Mg6IrIn2 (Immm) by r2SCAN meta-GGA => ΔE$_f$ -0.13 eV per atom
Ta$_2$W (I4/mmm) by r2SCAN meta-GGA => ΔE$_f$ -0.08 eV per atom
Hf$_2$TaSe$_6$ (C2/m) by r2SCAN+rVV10 => ΔE$_f$ -1.30 eV per atom
PbAs2I8 (P-1) by r2SCAN+rVV10 => ΔE$_f$ -0.32 eV per atom